DFT results

compound  system  theory  result
the third transition state in the aqueous cleavage of the Si-Si bond of SiH3-SiH3 (a cluster model of silicon) by OH⁻  6 further explicit waters, etchant at 1 mol/L, associative path; at this point: H transfer  B3LYP-D4/C-PCM  Si(central)–Si(leaving) bond length 4.140 angstrom; imag. freq. (abs. value) 885 1/cm
the third transition state in the aqueous cleavage of the Si-Si bond of Si(OH)3-Si(GeH3)3 (a cluster model of SiGe) by HF2⁻  3 further explicit waters, etchant at 1 mol/L, associative path; at this point: 2 H transfers  B3LYP-D4/C-PCM  Si(central)–Si(leaving) bond length 4.871 angstrom; imag. freq. (abs. value) 950 1/cm
first transition state in the aqueous oxidation of the Si-Si bond of SiF3-Si(GeH3)3 (a cluster model of SiGe) by peracetic acid  3 further explicit waters, etchant at 1 mol/L, multistep oxidation; at this point: Si-O forms and H transfer  B3LYP-D4/C-PCM  Si(central)–Si(leaving) bond length 2.332 angstrom; imag. freq. (abs. value) 320 1/cm; internuclear distance of the nascent Si–O bond 2.096 angstrom; angle between the incoming and leaving groups at the reaction center 90 degrees
transition state in the aqueous cleavage of the Si-Si bond of SiH3-SiH3 (a cluster model of silicon) by water  2 further explicit waters, in pure water, direct path with no adduct; at this point: Si-O forms, Si-Si breaks and H transfer  B3LYP-D4/C-PCM  Si(central)–Si(leaving) bond length 2.935 angstrom; imag. freq. (abs. value) 149 1/cm; internuclear distance of the nascent Si–O bond 1.707 angstrom; angle between the incoming and leaving groups at the reaction center 84 degrees
the second transition state in the aqueous oxidation of the Si-Si bond of Si(OH)3-Si(SiH3)(GeH3)2 (a cluster model of SiGe) by H2O2  3 further explicit waters, etchant at 1 mol/L, multistep oxidation; at this point: Si-O forms, Si-Si breaks, O-O breaks and 2 H transfers  B3LYP-D4/C-PCM  Si(central)–Si(leaving) bond length 2.458 angstrom; imag. freq. (abs. value) 423 1/cm
the second intermediate in the aqueous oxidation of the Si-Si bond of SiH2(NH2)-SiH3 (a cluster model of silicon-rich nitride) by HO2⁻  3 further explicit waters, etchant at 1 mol/L, multistep oxidation; at this point: adduct  B3LYP-D4/C-PCM  Si(central)–Si(leaving) bond length 2.377 angstrom; new Si–O bond length 1.867 angstrom; new bond–leaving group bond angle 85 degrees
the second intermediate in the aqueous cleavage of the Si-Si bond of SiF3-SiH2OH (a cluster model of silicon) by F⁻  3 further explicit waters, etchant at 1 mol/L, associative path; at this point: with the bond broken and a new group on the center  B3LYP-D4/C-PCM  Si(central)–Si(leaving) bond length 4.921 angstrom; new Si–O bond length 1.661 angstrom; new bond–leaving group bond angle 35 degrees
the intermediate in the aqueous cleavage of the Si-Si bond of SiH(SiH3)(OH)-SiH3 (a cluster model of silicon) by HF2⁻ with NH4⁺  3 further explicit waters, etchant at 1 mol/L, its parts already together, associative path; at this point: adduct  B3LYP-D4/C-PCM  Si(central)–Si(leaving) bond length 2.352 angstrom; new Si–F bond length 1.844 angstrom; new bond–leaving group bond angle 88 degrees
first transition state in the aqueous cleavage of the Si-Si bond of SiF3-SiH3 (a cluster model of silicon) by acid hydrolysis with H3O⁺  3 further explicit waters, etchant at 1 mol/L, associative path; at this point: Si-O forms and H transfer  B3LYP-D4/C-PCM  Si(central)–Si(leaving) bond length 2.345 angstrom; imag. freq. (abs. value) 179 1/cm; internuclear distance of the nascent Si–O bond 2.310 angstrom; angle between the incoming and leaving groups at the reaction center 178 degrees
second transition state in the aqueous cleavage of the Si-Si bond of Si(OH)F-Si on an edge of a ten-atom cage cut from silicon and capped with H, as on a (100) face (a cluster model of silicon) by acid hydrolysis with H3O⁺  3 further explicit waters, etchant at 1 mol/L, associative path; at this point: H transfer  B3LYP-D4/C-PCM  Si(central)–Si(leaving) bond length 2.449 angstrom; imag. freq. (abs. value) 295 1/cm
the third transition state in the aqueous cleavage of the Si-Si bond of Si(SiH3)3-SiH3 (a cluster model of silicon) by NH2O⁻  3 further explicit waters, etchant at 1 mol/L, associative path; at this point: H transfer  B3LYP-D4/C-PCM  Si(central)–Si(leaving) bond length 4.465 angstrom; imag. freq. (abs. value) 1373 1/cm